compound & space group & case & functional & calculated E_gap [eV] \\
\hline
rhombohedral MnAl2GeO6 & R3 & - & HSE & 4.0 \\
tetragonal AgCu & P4/mmm & +1% uniaxial strain parallel to [100] & r²SCAN & 0.0 \\
orthorhombic Ti3Sn & - & P = 8 GPa & HISS & 0.0 \\
orthorhombic Mg5Y & Cmmm & - & BEEF-vdW & 0.0 \\
orthorhombic Sr2CaNP & Imma & - & HSE & 1.3 \\
RbNiO6I & P312 & at 4.5 GPa & revTPSS & 1.5 \\
orthorhombic Ag2Zn5Al & Pbam & - & r²SCAN & 0.0 \\
In5Zn & Pmma & on the lattice of Mg5Zn & HSE & 0.0 \\
tetragonal MnFe4Pt15 & P4/mmm & - & GGA-PBEsol & 0.0 \\
trigonal Cd4SeTe3 & P3m1 & lattice fixed to that of Cd4STe3 & GGA-PBEsol & 0.4 \\
cubic MgAu2Ga & Fm-3m & +2.4% biaxial strain parallel to (001) & PBEsol+SOC & 0.0 \\
PdPtBi2O8 & P2/m & - & HSE & 0.0 \\